Calculated properties

crystal  space group  system  theory  remark  result
wurtzite GaAs  P63mc  -0.75% uniaxial strain along [0001]  MACE-MPA-0+D3(BJ) (machine-learned potential)  -  energy relative to the unstrained cell 0.586 meV/atom; uniaxial stress, positive in tension -1.096 GPa
Hf2Zr3S10 (hafnium zirconium sulfide)  -  isolated sheet, biaxial in-plane strain ε = +1.2%  HSE06@PBE  -  ionization potential 7.08 eV
YbC6  P63/mmc  -1.5% biaxial strain in the (0001) plane  PBE+D4  -  volume 9.8 Å³ per atom
MgCd5Se3Te3  P3m1, No. 156  -  PBE+D3(BJ)  doubtful: the cell isn't fully relaxed  formation energy -0.59 eV per atom